Simulation summary

1. amorphous indium-zinc oxide (1:2 In:Zn), O atom (bonded to 1 In and 2 Zn; 3.40 Å from the defect) at an O vacancy holding one H (charge +1; as H on metal; the missing O was bonded to 2 In and 2 Zn; nearest metals Zn at 2.0 Å, Zn at 2.1 Å, In at 2.1 Å, In at 2.4 Å and Zn at 3.4 Å): r2SCAN (remark: not checked against measurements; a learned potential made the glass; without the cell's charged background, about 0.2 eV higher per unit of positive charge; with the core hole its sign may differ) initial-state O 1s core-level shift (CLS) from the mean O binding energy in the defect-free film -0.29 eV, initial-state O 1s core-level shift (CLS) from the same atom's binding energy in the pristine structure 0.01 eV
2. InGaZnO4 quenched into the amorphous state at 270 K ps⁻¹, O atom (bonded to 1 In and 2 Ga; 1.73 Å from the defect) at interstitial H (charge +1; as a hydroxyl; nearest metals Ga at 2.4 Å, Zn at 2.6 Å, Ga at 2.6 Å, In at 2.7 Å and In at 2.7 Å): r2SCAN (remark: not checked against measurements; a learned potential made the glass; without the cell's charged background, about 0.2 eV higher per unit of positive charge; with the core hole its sign may differ) initial-state O 1s core-level shift (CLS) from the mean O binding energy in the defect-free film 0.45 eV, initial-state O 1s core-level shift (CLS) from the same atom's binding energy in the pristine structure 0.42 eV
3. amorphous indium-zinc oxide (1:1 In:Zn), O atom (bonded to 4 In; 2.85 Å from the defect) at interstitial H (charge +1; as a hydroxyl; nearest metals In at 2.3 Å, Zn at 2.5 Å, In at 2.6 Å, In at 2.6 Å and In at 2.9 Å): r2SCAN (remark: not checked against measurements; a learned potential made the glass; without the cell's charged background, about 0.2 eV higher per unit of positive charge; with the core hole its sign may differ) initial-state O 1s core-level shift (CLS) from the mean O binding energy in the defect-free film 0.18 eV, initial-state O 1s core-level shift (CLS) from the same atom's binding energy in the pristine structure 0.03 eV
4. amorphous In-Ga-Zn-O (In:Ga:Zn = 4:2:3), O atom (neighbours Zn at 1.91 Å (which has 4 O), In at 2.11 Å (5 O), In at 2.14 Å (6 O), Zn at 2.26 Å (5 O)), quenched, defect-free, sample ID 5: r2SCAN (remark: not checked against measurements; a learned potential made the glass) initial-state O 1s core-level shift (CLS) from the mean O binding energy in the defect-free film -0.08 eV
5. amorphous In-Ga-Zn-O (In:Ga:Zn = 3:1:2), O atom (bonded to 3 In and 1 Zn; 3.58 Å from the defect) at interstitial H (charge -1; as H on metal; nearest metals Zn at 1.7 Å, In at 1.9 Å, In at 2.8 Å, Zn at 3.0 Å and Zn at 3.2 Å): r2SCAN (remark: not checked against measurements; a learned potential made the glass; usually not the lowest form at this charge; includes a lasting rearrangement of the glass; without the cell's charged background, about 0.2 eV higher per unit of positive charge; with the core hole its sign may differ) initial-state O 1s core-level shift (CLS) from the mean O binding energy in the defect-free film 0.23 eV, initial-state O 1s core-level shift (CLS) from the same atom's binding energy in the pristine structure -0.02 eV
6. amorphous In-Ga-Zn-O (In:Ga:Zn = 10:1:1), O atom (bonded to 2 In and 1 Ga; 2.81 Å from the defect) at an O vacancy holding two H (charge +2; as one H on metal and a hydroxyl; the missing O was bonded to 2 In, 1 Ga and 1 Zn; nearest metals In at 2.1 Å, Zn at 2.2 Å, In at 2.2 Å, Ga at 2.4 Å and Ga at 3.7 Å): r2SCAN (remark: not checked against measurements; a learned potential made the glass; without the cell's charged background, about 0.2 eV higher per unit of positive charge; with the core hole its sign may differ) initial-state O 1s core-level shift (CLS) from the mean O binding energy in the defect-free film 0.42 eV, initial-state O 1s core-level shift (CLS) from the same atom's binding energy in the pristine structure 0.43 eV
7. amorphous In-Ga-Zn oxide (In:Ga:Zn = 1:3:2), O atom (bonded to 3 Ga and 1 Zn; 2.67 Å from the defect) at interstitial H (charge +1; as a hydroxyl; nearest metals Ga at 2.5 Å, In at 2.6 Å, Zn at 2.7 Å, Ga at 2.9 Å and Ga at 3.3 Å): r2SCAN (remark: not checked against measurements; a learned potential made the glass; without the cell's charged background, about 0.2 eV higher per unit of positive charge; with the core hole its sign may differ) initial-state O 1s core-level shift (CLS) from the mean O binding energy in the defect-free film 0.53 eV, initial-state O 1s core-level shift (CLS) from the same atom's binding energy in the pristine structure -0.02 eV
8. amorphous In2O3, O atom (bonded to 4 In; 3.53 Å from the defect) at an O vacancy (charge 0; the missing O was bonded to 4 In; nearest metals In at 1.6 Å, In at 2.1 Å, In at 2.1 Å and In at 2.7 Å): r2SCAN (remark: not checked against measurements; a learned potential made the glass; it may ionize in a larger cell; with the core hole its sign may differ) initial-state O 1s core-level shift (CLS) from the mean O binding energy in the defect-free film 0.47 eV, initial-state O 1s core-level shift (CLS) from the same atom's binding energy in the pristine structure -0.33 eV
9. amorphous In-Ga-Zn oxide (In:Ga:Zn = 1:1:2), O atom (bonded to 3 In and 1 Zn; 3.52 Å from the defect) at an O vacancy (charge +2; the missing O was bonded to 2 In and 2 Zn; nearest metals In at 2.0 Å, Zn at 2.4 Å, In at 2.5 Å, Zn at 3.2 Å and Zn at 3.3 Å): r2SCAN (remark: not checked against measurements; a learned potential made the glass; includes a lasting rearrangement of the glass; without the cell's charged background, about 0.2 eV higher per unit of positive charge; with the core hole its sign may differ) initial-state O 1s core-level shift (CLS) from the mean O binding energy in the defect-free film 0.55 eV, initial-state O 1s core-level shift (CLS) from the same atom's binding energy in the pristine structure 0.43 eV
10. amorphous indium-zinc oxide (5:1 In:Zn), O atom (neighbours In at 2.06 Å (which has 6 O), In at 2.09 Å (5 O), In at 2.11 Å (6 O); 2.67 Å from the defect) at an O vacancy holding one H (charge -1; as H on metal; the missing O was bonded to 3 In; nearest metals In at 1.9 Å, In at 2.0 Å, In at 2.4 Å, In at 2.7 Å and Zn at 4.0 Å): r2SCAN (remark: not checked against measurements; a learned potential made the glass; the structure isn't a minimum in HSE06; it may ionize in a larger cell; metals trap two of the electrons, and in HSE06 such forms are almost never as stable as charge +1; without the cell's charged background, about 0.2 eV higher per unit of positive charge; with the core hole its sign may differ) initial-state O 1s core-level shift (CLS) from the mean O binding energy in the defect-free film -1.02 eV, initial-state O 1s core-level shift (CLS) from the same atom's binding energy in the pristine structure -0.70 eV
11. amorphous In-Ga-Zn-O (In:Ga:Zn = 2:1:1), O atom (bonded to 1 In and 2 Ga; 3.96 Å from the defect) at interstitial H (charge -1; as H on metal; nearest metals Ga at 1.5 Å, In at 2.3 Å, In at 2.9 Å, In at 3.1 Å and In at 3.3 Å): r2SCAN (remark: not checked against measurements; a learned potential made the glass; usually not the lowest form at this charge; includes a lasting rearrangement of the glass; without the cell's charged background, about 0.2 eV higher per unit of positive charge; with the core hole its sign may differ) initial-state O 1s core-level shift (CLS) from the mean O binding energy in the defect-free film -0.02 eV, initial-state O 1s core-level shift (CLS) from the same atom's binding energy in the pristine structure -0.02 eV
12. amorphous indium-gallium oxide (1:2 In:Ga), O atom (bonded to 1 In and 2 Ga; 2.76 Å from the defect) at an O vacancy holding one H (charge +1; as H on metal; the missing O was bonded to 1 In and 3 Ga; nearest metals Ga at 2.1 Å, Ga at 2.1 Å, In at 2.2 Å, Ga at 2.4 Å and Ga at 3.2 Å): r2SCAN (remark: not checked against measurements; a learned potential made the glass; without the cell's charged background, about 0.2 eV higher per unit of positive charge; with the core hole its sign may differ) initial-state O 1s core-level shift (CLS) from the mean O binding energy in the defect-free film -0.16 eV, initial-state O 1s core-level shift (CLS) from the same atom's binding energy in the pristine structure -0.18 eV